Simulation summary

crystal, space group, system, method, remark, result
Si dangling bond (backed by three O) with added H near the interface of nitrided SiO2 on Si(001), -, 5.9 Å into the amorphous SiO2 from interface 1, DFT (r2SCAN), one site in one model; shallow levels aren't counted; a lower structure may be missing, stable charge across the gap of Si 0.00 e
gas-phase dissociative ionization e⁻ + GeMe2Cl → GeMe2⁺ + Cl + 2 e⁻, -, -, B2GP-PLYP-D3(BJ)//ωB97X-D3(BJ), not checked against measurements, thermochemical threshold energy at 0 K 10.95 eV
reaction Ru(EtCp)(dmpd)* → Ru(dmpd)* + (EtCp)* on Ru(0001) precovered with 7.5 O per nm², -, "1.59 nm² cell, dmpd: 2,4-dimethylpentadienyl", RPBE//rev-vdW-DF2, any barrier to entering the layer is left out; DFT didn't follow the whole path, energy of the transition state relative to the gas-phase reactant 2.05 eV
3C-SiC, F-43m, "Pt on Si's site, charge +2", DFT (PBEsol), "from a small supercell, whose images affect the defect strongly", on-site force constant of Pt (in any direction) 19.7 eV/Å²
gas-phase reaction HfCp2Me2 → HfCp2Me + Me, -, -, a collision-limit estimate on PBE0-D3(BJ), not checked against measurements, log10 of an upper bound on the high-pressure rate constant in s⁻¹ (200 °C) -11.0; log10 of an upper bound on the high-pressure rate constant in s⁻¹ (300 °C) -5.8; log10 of an upper bound on the high-pressure rate constant in s⁻¹ (400 °C) -2.2
polar o-Hf0.5Zr0.5O2 with 3.12% of the cations replaced by Ge, -, "stress-free, one quasi-random Zr16Hf15GeO64 cell, single domain, axis 1 the long one and 3 along the polarization as counted from fluorite", DFT (LDA), not checked against measurements, elastic constant C44 88 GPa; elastic constant C55 91 GPa; elastic constant C66 130 GPa
"methylated amorphous SiO2 as a model for SiOCH, with 2.8 Si–CH3 nm⁻² and 1.4 OH nm⁻²", -, "bis(2,4-dimethylpentadienyl)ruthenium adsorbed on a full inhibitor layer of acetic acid (bound by AcOH + OH* → C2H3O2* + H2O; 0.7 per nm²), 1.45 nm² cell, gas at 10 Pa", transition-state theory on optB88-vdW//r2SCAN+rVV10, not checked against measurements; one patch of a glass that a learned potential made; the slab may have a lower form; with estimated vibrations, "log10 of the equilibrium fractional coverage by the intact molecule, ignoring reactions (250 °C) -7.8"
gas-phase reaction Te(OtBu)2 → Te(OH)(OtBu) + Me2C=CH2, -, -, r2SCAN-D4//PBE0-D3(BJ), not checked against measurements, activation enthalpy at 298 K (one step) 186.6 kJ/mol
the reaction TiBr4* + AlH2* → AlH2Br* + TiBr3* on Al-terminated Al3Ti(110), -, -, harmonic transition-state theory on rev-vdW-DF2, this method missed its lab check on barriers; the program warned about an electronic state, "log10 of the forward rate constant in s⁻¹ (200 °C, per site at unit coverages) 10.4; log10 of the forward rate constant in s⁻¹ (300 °C, per site at unit coverages) 10.8; log10 of the forward rate constant in s⁻¹ (400 °C, per site at unit coverages) 11.1; log10 of the backward rate constant in s⁻¹ (300 °C, per site at unit coverages) 10.2"
"aqueous conversion of [Fe(OH)2(H2O)3] (distorted trigonal bipyramidal, quintet) to [Fe(OH)2(H2O)2] (tetrahedral, quintet)", -, balanced by liquid water, ωB97M-V/SMD//B3LYP-D4 with no outer waters, not checked against measurements, standard Gibbs energy change at 25 °C -2.0 kJ/mol
"O-vacancy defect with 2 added F near the interface of amorphous SiO2 on amorphous InGaZnO4, model 2", -, 0.5 Å into the amorphous InGaZnO4 from interface 2, DFT (r2SCAN), one site in one model; not checked against measurements, binding energy (positive if bound) relative to 2 free F atoms (charge 0 before and after) 10.71 eV
bare NiAl(110), -, "reaction [C6H6N]* + MoCl5 → Cl* + [C6H6N]MoCl4 at a full inhibitor layer of aniline (bound by aniline → C6H6N* + ½ H2; 4.3 per nm²), 0.92 nm² cell, gas at 10 Pa", transition-state theory on rev-vdW-DF2//r2SCAN+rVV10, "not checked against measurements; a lower path may exist; from a constrained structure, not a true saddle; other bonds change too; the adsorbed precursor is ionized, so this holds only at about one per cell; the top may be a constrained point on the way into the layer; with estimated vibrations", "log10 of the net rate per site in s⁻¹, ignoring competing reactions (250 °C) -14.7; log10 of the net rate per site in s⁻¹, ignoring competing reactions (400 °C) -11.5; log10 of the net rate per site in s⁻¹, ignoring competing reactions (550 °C) -9.5"
Ruddlesden-Popper-type Ba2TiO4, -, "(001) film at 0% biaxial strain, space group I4/mmm", DFT (LDA), not checked against measurements, strain energy relative to the stress-free cell 0.0 meV per formula unit; mean in-plane stress (positive if tensile) 0.0 GPa
gaseous TiF(OH)3⁻, -, "doublet, anion of: fluorotrihydroxotitanium", ωB97X-D3(BJ), -, Hirshfeld charge on the Ti atom 0.41 e; Hirshfeld charge on the F atom -0.37 e; least positive Hirshfeld charge on one hydroxo ligand -0.35 e; most positive Hirshfeld charge on one hydroxo ligand -0.34 e; Hirshfeld spin population on the Ti atom 0.90; Hirshfeld spin population on the F atom 0.01
gas-phase ion-pair formation e⁻ + Hf(NMe2)(OMe) → Hf(OMe)⁺ + NMe2⁻ + e⁻, -, -, CCSD(T)//ωB97X-D3(BJ), not checked against measurements; spin-contaminated, thermochemical threshold energy at 0 K 9.60 eV
V2N, P-31m, Al in an interstitial position (Al_i), PBEsol on r2SCAN geometries, not checked against measurements, solution energy (against bulk Al) 5.38 eV
pristine (111) facet of Ir, -, "ordered monolayer of the thiol C4H10S (R-SH → RS* + ½ H2, R = butyl), 4.49 molecules per nm², 2 per cell", rev-vdW-DF2, this kind of calculation missed its lab check, "monolayer thickness (from the uncoated surface's top atom to the molecules', not counting H) 6.0 Å"
reorganized form of the bare monoclinic HfO2 (001) facet after HF adsorption to a coverage of 11.4 nm⁻², -, "removal of one surface atom as H2O(g), 1.05 nm² cell", RPBE//r2SCAN+rVV10, "not checked against measurements; a rebuilt layer, which a real surface needn't reach; an upper bound", "removal energy (at the easiest site found, with any ligands taken from the surface) 0.12 eV"
[Pt(C6H5N3)(H2O)3]²⁺ in aqueous solution, -, "square planar, singlet, ligand bound by 1 ring N, protonated at ring N; ligand, in any protonation state: benzotriazole", B3LYP-D4/C-PCM with no outer waters, -, O-H bond length of the most positive H 0.976 Å; zero-point energy 490.7 kJ/mol; coordination number of Pt 4
clean TiN(100), -, "S atom (bonded to 2 H, and to Ti of the surface) of intact adsorbed H2S, coverage 0.86 per nm²", r2SCAN ΔSCF on r2SCAN+rVV10 geometries, not checked against measurements, "core-level S 2p3/2 binding-energy shift (relative to S bonded to 2 H in gaseous H2S, after adding the adsorbate-free surface's work function) -2.82 eV; initial-state part of the S 2p3/2 shift (relative to S bonded to 2 H in gaseous H2S, after adding the adsorbate-free surface's work function) 0.80 eV; final-state (screening) part of the S 2p3/2 shift (relative to S bonded to 2 H in gaseous H2S, after adding the adsorbate-free surface's work function) -3.62 eV"
an O vacancy with added Cl near the interface of amorphous Al2O3 on amorphous InGaZnO4, -, 6.4 Å into the amorphous InGaZnO4 from interface 1, hybrid DFT (HSE06), one site in one model, "net spin moment (charge state +2) 1 μB; length of the Cl atom's shortest bond, to Zn (charge state +2) 2.462 Å; intrinsic atomic orbital (IAO) charge of the Cl atom (charge state +2) -0.28 e; largest Hirshfeld spin of one atom, on O (charge state +2) 0.68 μB"
wurtzite Zn0.67Mg0.33O with Sn on 4.17% of the cation sites and compensating vacancies on 4.17% of the cation sites, -, "stress-free, one quasi-random Zn28Mg16Sn2O48 cell", r2SCAN+rVV10, -, effective coordination number of Zn 4.0; mean bond length of Zn 1.970 Å; effective coordination number of Mg 4.0; mean bond length of Mg 1.972 Å; effective coordination number of Sn 4.8; mean bond length of Sn 2.027 Å
H-doped Σ9 (114)[1-10] symmetric tilt grain boundary in bcc W, -, "most stable interstitial site, one solute atom per 0.85 nm²", DFT (r2SCAN), this method missed its lab check, segregation energy from an interstitial site in bulk W (negative if bound) -1.07 eV
As + Os system (two neutral atoms in free space), -, "lowest electronic state found, positive if the Os end is positive", scalar-relativistic r2SCAN, -, dipole moment (0.35 Å apart) 1.10 D; dipole moment (0.4 Å apart) -0.87 D; dipole moment (0.45 Å apart) -1.93 D; dipole moment (0.5 Å apart) -3.62 D; dipole moment (0.6 Å apart) -3.54 D; dipole moment (0.7 Å apart) -2.96 D
RhAl, Pm-3m, "F in an interstitial position (F_i), most stable site, F next to 2 Al, F taken from HF with release of H2", DFT (r2SCAN), not checked against measurements, solution energy (without zero-point energy) 3.67 eV; solution energy (with zero-point energy) 3.62 eV
amorphous SiC:H dielectric whose H atomic fraction is 42% (represented by Si40C44H60), -, "one CH4 molecule, at one cell's lowest site, centred 2.69 Å from the nearest atom of the undisturbed glass, closest contact H to H 2.19 Å, at rest", r2SCAN+rVV10, the glass is a bond-switching model, harmonic wavenumber of the guest with the glass held still (7th highest mode) 1310 cm-1; harmonic wavenumber of the guest with the glass held still (8th highest mode) 1310 cm-1; harmonic wavenumber of the guest with the glass held still (9th highest mode) 1300 cm-1; harmonic wavenumber of the guest with the glass held still (10th highest mode) 220 cm-1; harmonic wavenumber of the guest with the glass held still (11th highest mode) 150 cm-1; harmonic wavenumber of the guest with the glass held still (12th highest mode) 130 cm-1
He + Ge system (two neutral atoms in free space), -, "lowest electronic state found, classical scattering by the repulsive part of the potential, by centre-of-mass energy", scalar-relativistic ωB97M-V, not checked against measurements, momentum-transfer cross section (at 100 eV) 1.35 Å²; momentum-transfer cross section (at 300 eV) 0.635 Å²; momentum-transfer cross section (at 1000 eV) 0.240 Å²; momentum-transfer cross section (at 3000 eV) 0.0872 Å²
[RuF(OH)(H2O)4]²⁺ in aqueous solution, -, "octahedral, triplet", ωB97M-V/SMD//B3LYP-D4 with no outer waters, -, HOMO energy -11.179 eV; LUMO energy (may be a diffuse state) -2.387 eV; continuum solvation energy -1095.6 kJ/mol; dipole moment (about the center of mass) 10.32 D
gas-phase reaction Zr(SiCl3)(NMe2)3 → Zr(NMe2)3 + SiCl3, -, -, a collision-limit estimate on CCSD(T)//PBE0-D3(BJ), not checked against measurements, log10 of an upper bound on the high-pressure rate constant in s⁻¹ (200 °C) -16.5; log10 of an upper bound on the high-pressure rate constant in s⁻¹ (300 °C) -10.1; log10 of an upper bound on the high-pressure rate constant in s⁻¹ (400 °C) -5.6
clean RuAl(110), -, "surface Al atom (bonded to 6 Ru and 2 Al, and to F of the adsorbate; level with the adsorbate-free surface's top heavy atom; one of 2 alike) beside reacted CF3 (split into CF (on Ru) and 2 × F (on Al and Ru)), coverage 1.00 per nm²", RPBE ΔSCF on r2SCAN+rVV10 geometries, "its lab check passed, but had no case like this; other products may be lower", core-level Al 2p3/2 binding-energy shift (relative to the substrate's own line) 0.82 eV
gaseous SnF3(NH2)⁺, -, "doublet, cation of: amidotrifluorotin", ωB97X-D3(BJ), -, zero-point energy 0.819 eV; lowest harmonic wavenumber 37 cm-1; highest harmonic wavenumber 3519 cm-1
"aqueous Si(OSiH3)F2-OSiH3 + H2O2 reaction (Si–O cleaved, etchant O–O bond preserved, SiO2 cluster model)", -, "3 further explicit waters, etchant at 1 mol/L, associative path", ωB97M-V/SMD//B3LYP-D4, "this method missed its lab check; in ωB97M-V/SMD it lies below a neighboring minimum, so is no barrier from that side", "Gibbs energy of the first transition state relative to the separated reactants (Si-O forms and H transfer, 25 °C) 52.2 kJ/mol"